{"compound": "ε-Ag3Sn", "space_group": "Pmmn, no. 59", "system": "Pd at infinite dilution", "method": "r²SCAN", "remark": "it replaces Ag", "ΔH_sol at saturation [eV]": 0.30, "volume change [Å³ per solute atom]": -4.4}
{"compound": "HfSnSe3 (hafnium tin selenide)", "space_group": "P21/m, no. 11", "method": "r2SCAN+rVV10", "shortest Hf–Se bond length [Å]": 2.63, "shortest Sn–Se bond length [Å]": 2.73}
{"compound": "cadmium(II) telluride", "space_group": "F-43m, no. 216", "system": "Al_{i} migration, zinc-blende, 1+ charge state", "method": "r²SCAN", "migration barrier in all three dimensions [eV]": 0.58}
{"compound": "Ag2CdSiSe3S", "space_group": "Cm, no. 8", "system": "point defect V_{Se}, Wyckoff position 2a (0.67, 0, 0.24)", "method": "r2SCAN+rVV10 with HSE06 band edges", "(+2/0) transition level above the valence band [eV]": 0.20, "(+2/0) transition level below the conduction band [eV]": 1.32, "(0/−1) acceptor level above the valence band [eV]": 1.15, "(0/−1) acceptor level below the conduction band [eV]": 0.37, "(−1/−2) double acceptor level above the valence band [eV]": 1.45, "(−1/−2) double acceptor level below the conduction band [eV]": 0.06}
{"compound": "Ca4NiO6 (calcium nickel oxide)", "space_group": "R-3c, no. 167", "system": "point defect Ca_{Ni}, chemical potentials set by the host's decomposition products", "method": "r2SCAN with HSE06 band edges", "remark": "further charges may be stable", "charge-state 0 formation energy (EF at the VB maximum) [eV]": 5.80, "charge-state -1 formation energy (EF at the VB maximum) [eV]": 6.24, "charge-state -2 formation energy (EF at the VB maximum) [eV]": 7.49}
{"compound": "Sn2IF3", "space_group": "Cmcm, no. 63", "system": "(100) slab, outermost layer half a layer of Sn2IF3, subsurface Sn2IF3", "method": "r²SCAN", "surface formation energy [J m-2]": 0.2}
{"compound": "C9H8O4S", "space_group": "P-1", "system": "O vacancy, site 2i at 0.24 0.61 0.89", "method": "r2SCAN+rVV10 with HSE06 band edges", "(0/−1) acceptor level above the valence band [eV]": 3.02, "(0/−1) acceptor level below the conduction band [eV]": 0.31}
{"compound": "Sc5AsTe5", "space_group": "C2/m", "system": "(001) surface, ending in half a plane of Te over Te and Sc", "method": "r2SCAN+rVV10", "work function [eV]": 4.4}
{"compound": "ordered AgAlTe1.5S0.5", "space_group": "C2, no. 5", "system": "(110) slab, outermost layer S, subsurface Al, from the bulk band edges", "method": "r2SCAN+rVV10", "E_vac − E_CBM [eV]": 3.9}
{"compound": "Cu2InAlSe4", "space_group": "I-42m", "system": "Mg on Al's site, in the growth that favours it most", "method": "r2SCAN with HSE06 band edges", "formation energy (EF = Eg/2) [eV]": 0.31}
{"compound": "TlAlI4", "space_group": "P21/c", "system": "(010) surface, ending in I (out of AlI2) over I, AlI (out of AlI2) and I", "method": "r2SCAN+rVV10", "surface formation energy [J m-2]": 0.1}
{"compound": "CuAu-I ordered In0.5Ga0.5As", "space_group": "P-4m2, no. 115", "system": "point defect Te_{As}, ordered alloy", "method": "HSE", "total magnetisation (charge state +1) [Bohr magnetons]": 0}
{"compound": "CdAl4As4S", "space_group": "R3m", "system": "(11-20) surface, ending in CdAl4As4S over CdAl4As4S, from the bulk band edges", "method": "HSE", "ionization potential (IP) [eV]": 5.8}
{"compound": "Sn0.05Zr0.95O2", "space_group": "P21/c, no. 14", "system": "randomly mixed alloy", "method": "r²SCAN", "ΔH_mix [meV per atom]": 8.3, "solid-solution interaction parameter W [eV per shared site]": 0.524, "density [g cm⁻³]": 5.84, "unit-cell volume increase over the Vegard value [%]": -0.1}
{"compound": "Mg2B (magnesium boride)", "space_group": "P-3m1, no. 164", "system": "(0001) slab, outermost layer Mg, subsurface Mg and 2 B", "method": "r²SCAN", "work function [eV]": 4.0}
{"compound": "carborundum", "system": "Pd_{i} migration, 4H, neutral charge state", "method": "HSE", "remark": "this method missed its lab check", "migration energy barrier Em within the (0 0 1) plane [eV]": 0.81}
{"compound": "Zn4P6ON12", "space_group": "I-43m", "system": "C on N's site, in equilibrium with the phases into which the crystal would decompose", "method": "r2SCAN with HSE06 band edges", "formation energy (EF = Eg/2) [eV]": 2.41}
{"compound": "ordered Sr0.5Ca0.5O", "space_group": "I41/amd, no. 141", "system": "(100) slab, outermost layer SrCaO2, subsurface SrCaO2, from the bulk band edges", "method": "r²SCAN", "E_vac − E_CBM [eV]": 0.1}
{"compound": "β-trisilicon tetranitride", "system": "(Ge_{Si} + Si_{N}) complex", "method": "PBE0", "remark": "Ge_Si–Si_N(+1) can rearrange into a lower defect; the host may rearrange around Ge_Si–Si_N(+1); Ge_Si–Si_N can rearrange into a lower defect", "(+2/+1) double donor level above the valence band [eV]": 1.85, "(+1/−1) transition level above the valence band [eV]": 2.75}
{"compound": "indium gallium zinc oxide", "space_group": "P2/m, no. 10", "system": "(N_{O} + N_{O}) complex, ordered alloy", "method": "HSE", "remark": "shallow levels aren't counted", "most negative stable charge state [e]": -2}
{"compound": "PbFCl-type NdSeF", "system": "(111) slab, outermost layer Nd, subsurface Se, from the bulk band edges", "method": "HSE", "remark": "4f levels left out", "E_vac − E_CBM [eV]": 3.0}
{"compound": "Y3ScO6", "space_group": "Ia-3", "system": "(111) surface, ending in 3 O over 3 O and 3 O", "method": "r²SCAN", "occupied surface-state level above the bulk VBM [eV]": 0.45, "unoccupied surface-state position below the conduction band edge [eV]": 0.18, "average surface stress (fxx + fyy)/2 (positive in tension) [N/m]": 0.7}
{"compound": "Sc3InS6 (scandium indium sulfide)", "space_group": "R3, no. 146", "system": "point defect N_{S}, Wyckoff position 9b at (0.0, 0.69, 0.6), most favourable chemical potential limit for the defect", "method": "r2SCAN with HSE06 band edges", "remark": "further charges may be stable", "formation energy (EF = Eg/2) [eV]": 2.02}
{"compound": "CoW2Cl10 (cobalt tungsten chloride)", "space_group": "Cc, no. 9", "method": "r2SCAN+U+rVV10", "formation energy from the elements [eV per atom]": -1.0}
{"compound": "EuAgP (europium silver phosphide)", "space_group": "P63/mmc, no. 194", "system": "(10-12) slab, outermost layer AgP, subsurface 2 Eu", "method": "r²SCAN", "work function [eV]": 3.3}
{"compound": "ordered Hf0.5Zr0.5O2", "space_group": "Pc, no. 7", "system": "(Sr_{Hf} + Ti_{Hf}) complex, ordered alloy", "method": "r²SCAN", "metastable (−1/−2) double acceptor level above the valence band [eV]": 0.36}
{"compound": "La2CoIrO6 (lanthanum cobalt iridium oxide)", "space_group": "P21/c, no. 14", "system": "(001) slab, outermost layer 2 O, subsurface CoIr", "method": "r²SCAN", "work function [eV]": 4.9}
{"compound": "Ca3CuIrO6 (calcium copper iridium oxide)", "space_group": "C2/c, no. 15", "system": "(11-1) slab, outermost layer Ca, subsurface CaO2", "method": "r²SCAN", "surface energy averaged over both terminations [J m-2]": 1.00, "mean tensile surface stress τ (in-plane average) [N/m]": 0.7}
{"compound": "Ag6PtF12 (silver platinum fluoride)", "space_group": "R-3, no. 148", "system": "(0001) slab, outermost layer 3 F, subsurface 3 F and 3 Ag", "method": "r²SCAN", "surface formation energy [J m-2]": 0.2}
{"compound": "hexagonal gallium mononitride", "system": "(In_{Ga} + Si_{Ga}) complex", "method": "HSE", "E_bind for EF at the VBM (energy released on pairing) [eV]": 0.09, "E_bind for EF at midgap (energy released on pairing) [eV]": 0.09, "E_bind for EF at the CBM (energy released on pairing) [eV]": 0.09, "E_bind for neutral pair from neutral constituents (energy released on pairing) [eV]": 0.09}
{"compound": "β-K2SO4-type dibarium silicate", "system": "point defect H_{i}", "method": "DD-RSH-CAM", "(+1/−1) transition level above the valence band [eV]": 5.60, "(+1/−1) transition level below the conduction band [eV]": 2.61}
{"compound": "Sr2MgRuO6", "space_group": "C2/m", "method": "r²SCAN", "shortest Ru–O bond length [Å]": 1.91, "shortest Mg–O bond length [Å]": 2.03, "shortest Sr–O bond length [Å]": 2.58}